First-principles data

Within hybrid DFT (HSE06), Sc<sub>3</sub>Ru<sub>2</sub>Pt (P4/mmm) is found to have a DOS near E<sub>F</sub> (about ±0.2 eV) of 0.364 states/eV per atom.
A (111) film of Nb (~11 Å thick, outermost Nb replaced by W) was studied in DFT (LDA), where its DOS near E<sub>F</sub> (about ±0.2 eV) equals 1.258 states/eV per atom.
Within HSEsol, the (110) surface of CaLa4Y (P4/mmm) (10.4 Å film) is found to have a DOS near E<sub>F</sub> (about ±0.2 eV) of 1.203 states/eV per atom.
Within MS1, PdF<sub>4</sub> (Cmce) is found to have a DOS near E<sub>F</sub> (about ±0.2 eV) of 0.345 states/eV per atom.
Within hybrid DFT (HSE06), the (11-20) surface plane of CaScPt<sub>2</sub>Ga<sub>2</sub> (P-3m1) (thickness t = 4.4 Å) is found to have a DOS near E<sub>F</sub> (about ±0.2 eV) of 0.581 states/eV per atom.
Within hybrid DFT (HSE06), a (100) film of SrPdAl<sub>3</sub> (~13 Å thick, outermost Al replaced by Ga) (remark: doubtful) is found to have a DOS near E<sub>F</sub> (about ±0.2 eV) of 0.391 states/eV per atom.
The (100) surface of Sc5AsSe5 (C2/m) (5.7 Å film) was studied in HSE12s, where its DOS near E<sub>F</sub> (about ±0.2 eV) equals 0.263 states/eV per atom.
Within DFT (r2SCAN), the (100) surface of Y2Cu2Ga (Immm) (4.1 Å film) is found to have a DOS near E<sub>F</sub> (about ±0.2 eV) of 0.731 states/eV per atom.